DFT results

| formula | space group | case | method | heat of formation [eV atom⁻¹] |
|---|---|---|---|---|
| Zr₂PbBaO₆ | Amm2 | - | HSE | -2.97 |
| ScSb₂S₄I | C2/m | NSP calculation | r2SCAN+rVV10 | -0.91 |